Calculated properties

| Compound | Symmetry | Theory | Remark | Result |
|---|---|---|---|---|
| BaOsRuO6 | P312 | GGA-PBEsol | doubtful | net spin moment 0.00 μB/atom |
| orthorhombic W-Ta-Ru-Ni compound WTaRuNi | Pmmm | HISS | - | computed bandgap 0.00 eV |